First-principles data

[ωB97M-V/SMD//B3LYP-D4] second transition state in the aqueous cleavage of the Si-N bond of SiF-NH at a corner of the cage Si4(NH)6, whose other corners bear H (a cluster model of silicon nitride) by H3PO4, 3 further explicit waters, etchant at 1 mol/L, associative path; at this point: Si-N breaks: Si-N Wiberg bond order (bond to the leaving group) = 0.23, intrinsic atomic orbital partial charge on the central silicon atom = 1.84 e, q_IAO(leaving N) = -0.98 e
[ωB97M-V/SMD//B3LYP-D4] TS1 of Si(NHSiH3)2(OH)-NHSiH3 + H2O (silicon nitride cluster model, Si–N cleavage, H2SO4-assisted, aq.), 3 further explicit waters, etchant at 1 mol/L, its parts already together, associative path; at this point: Si-O forms: Si-N Wiberg bond order (bond to the leaving group) = 0.53, intrinsic atomic orbital partial charge on the central silicon atom = 1.78 e, q_IAO(leaving N) = -0.95 e, Si-O Wiberg bond order (forming bond) = 0.11
[ωB97M-V/SMD//B3LYP-D4] fourth transition state in the aqueous cleavage of the Si-N bond of Si(NH2)3-N(SiH3)2 (a cluster model of silicon nitride) by water (helped by H2PO4⁻), 3 further explicit waters, etchant at 1 mol/L, associative path; at this point: Si-N breaks: Si-N Wiberg bond order (bond to the leaving group) = 0.22, intrinsic atomic orbital partial charge on the central silicon atom = 1.74 e, q_IAO(leaving N) = -1.13 e
[ωB97M-V/SMD//B3LYP-D4] first intermediate on the aqueous Si–N cleavage pathway for H3PO4-assisted water attack on the silicon nitride cluster SiF3-NHSiH3, 3 further explicit waters, etchant at 1 mol/L, associative path; at this point: adduct: Si-N Wiberg bond order (bond to the leaving group) = 0.75, intrinsic atomic orbital partial charge on the central silicon atom = 1.96 e, q_IAO(leaving N) = -1.18 e, Si–O Wiberg index for the newly created bond = 0.60